DFT results

## gaseous ReMe4, name: tetramethylrhenium
ωB97M-V without VV10//ωB97X-D3(BJ) results
remark: not checked against measurements
isotropic static electronic polarizability: 15.1 Å³

## gaseous Ru(O2CH), name: (formato)ruthenium
ωB97M-V without VV10//ωB97X-D3(BJ) results
remark: not checked against measurements
isotropic static electronic polarizability: 7.44 Å³

## gaseous PtF5, name: platinum pentafluoride
ωB97M-V without VV10//ωB97X-D3(BJ) results
remark: not checked against measurements
isotropic static electronic polarizability: 7.39 Å³

## gaseous Fe(acac), name: (acetylacetonato)iron
ωB97M-V without VV10//ωB97X-D3(BJ) results
remark: not checked against measurements; a ground state's spin is unsure
isotropic static electronic polarizability: 17.3 Å³

## gaseous GeCl4(py), name: tetrachloro(pyridine)germanium
ωB97M-V without VV10//ωB97X-D3(BJ) results
remark: not checked against measurements
isotropic static electronic polarizability: 22.4 Å³

## gaseous Mo(MeCp)(CO)2, name: dicarbonyl(methylcyclopentadienyl)molybdenum
ωB97M-V without VV10//ωB97X-D3(BJ) results
remark: not checked against measurements
isotropic static electronic polarizability: 20.4 Å³

## gaseous GeHF2Cl, name: chlorodifluorogermane
ωB97M-V without VV10//ωB97X-D3(BJ) results
remark: not checked against measurements
isotropic static electronic polarizability: 6.33 Å³

## gaseous WF4(OH), name: tetrafluoro(hydroxo)tungsten
ωB97M-V without VV10//ωB97X-D3(BJ) results
remark: not checked against measurements
isotropic static electronic polarizability: 6.86 Å³

## gaseous InH2(OSiMe3), name: dihydrido(trimethylsiloxo)indium
ωB97M-V without VV10//ωB97X-D3(BJ) results
remark: not checked against measurements
isotropic static electronic polarizability: 15.1 Å³

## gaseous Mo(NMe2)2, name: bis(dimethylamido)molybdenum
ωB97M-V without VV10//ωB97X-D3(BJ) results
remark: not checked against measurements
isotropic static electronic polarizability: 19.4 Å³

## gaseous InHF, name: fluorohydridoindium
ωB97M-V without VV10//ωB97X-D3(BJ) results
remark: not checked against measurements
isotropic static electronic polarizability: 6.34 Å³

## gaseous CH2CN, name: cyanomethyl radical
ωB97M-V without VV10//ωB97X-D3(BJ) results
remark: not checked against measurements
isotropic static electronic polarizability: 4.53 Å³

## gaseous Zr(MeCp)Me, name: methyl(methylcyclopentadienyl)zirconium
ωB97M-V without VV10//ωB97X-D3(BJ) results
remark: not checked against measurements
isotropic static electronic polarizability: 21.4 Å³

## gaseous CoCl2(OH), name: dichloro(hydroxo)cobalt
ωB97M-V without VV10//ωB97X-D3(BJ) results
remark: not checked against measurements
isotropic static electronic polarizability: 10.4 Å³

## gaseous GeH2MeCl, name: chloro(methyl)germane
ωB97M-V without VV10//ωB97X-D3(BJ) results
remark: not checked against measurements
isotropic static electronic polarizability: 8.79 Å³

## gaseous InMe2(NC4H8), name: dimethyl(pyrrolidino)indium
ωB97M-V without VV10//ωB97X-D3(BJ) results
remark: not checked against measurements
isotropic static electronic polarizability: 17.9 Å³

## gaseous Ir(C5Me5)(CO)2, name: dicarbonyl(pentamethylcyclopentadienyl)iridium
ωB97M-V without VV10//ωB97X-D3(BJ) results
remark: not checked against measurements
isotropic static electronic polarizability: 26.5 Å³

## gaseous MoCl(NCMe)2, name: bis(acetonitrile)chloromolybdenum
ωB97M-V without VV10//ωB97X-D3(BJ) results
remark: not checked against measurements
isotropic static electronic polarizability: 20.3 Å³

## gaseous ZrCl3(acac), name: (acetylacetonato)trichlorozirconium
ωB97M-V without VV10//ωB97X-D3(BJ) results
remark: not checked against measurements
isotropic static electronic polarizability: 23.0 Å³

## gaseous Zn(SMe)2, name: bis(methanethiolato)zinc
ωB97M-V without VV10//ωB97X-D3(BJ) results
remark: not checked against measurements
isotropic static electronic polarizability: 14.4 Å³

## gaseous La(OH)2, name: dihydroxolanthanum
ωB97M-V without VV10//ωB97X-D3(BJ) results
remark: not checked against measurements
isotropic static electronic polarizability: 25.7 Å³

## gaseous SnH(SiH3), name: hydrido(silyl)tin
ωB97M-V without VV10//ωB97X-D3(BJ) results
remark: not checked against measurements
isotropic static electronic polarizability: 12.2 Å³

## gaseous Zn(SiH3), name: (silyl)zinc
ωB97M-V without VV10//ωB97X-D3(BJ) results
remark: not checked against measurements
isotropic static electronic polarizability: 11.4 Å³

## gaseous SbOF2, name: difluorooxoantimony
ωB97M-V without VV10//ωB97X-D3(BJ) results
remark: not checked against measurements
isotropic static electronic polarizability: 6.15 Å³

## gaseous CClBr2I, name: dibromochloroiodomethane
ωB97M-V without VV10//ωB97X-D3(BJ) results
remark: not checked against measurements
isotropic static electronic polarizability: 15.4 Å³

## gaseous SnCl, name: tin monochloride
ωB97M-V without VV10//ωB97X-D3(BJ) results
remark: not checked against measurements
isotropic static electronic polarizability: 9.83 Å³

## gaseous SnMe3(NEt2), name: (diethylamido)trimethyltin
ωB97M-V without VV10//ωB97X-D3(BJ) results
remark: not checked against measurements
isotropic static electronic polarizability: 20.2 Å³

## gaseous ZnPh, name: phenylzinc
ωB97M-V without VV10//ωB97X-D3(BJ) results
remark: not checked against measurements
isotropic static electronic polarizability: 16.3 Å³

## gaseous Si(CH2SiMe3)F3, name: trifluoro(trimethylsilylmethyl)silane
ωB97M-V without VV10//ωB97X-D3(BJ) results
remark: not checked against measurements
isotropic static electronic polarizability: 14.3 Å³

## gaseous Si(O)HMe, name: hydrido(methyl)oxosilicon
ωB97M-V without VV10//ωB97X-D3(BJ) results
remark: not checked against measurements
isotropic static electronic polarizability: 6.23 Å³

## gaseous Ge(dmamp)2, name: bis(1-dimethylamino-2-methyl-2-propoxo)germanium
ωB97M-V without VV10//ωB97X-D3(BJ) results
remark: not checked against measurements
isotropic static electronic polarizability: 30.6 Å³

## gaseous SnMeI2, name: diiodo(methyl)tin
ωB97M-V without VV10//ωB97X-D3(BJ) results
remark: not checked against measurements
isotropic static electronic polarizability: 19.7 Å³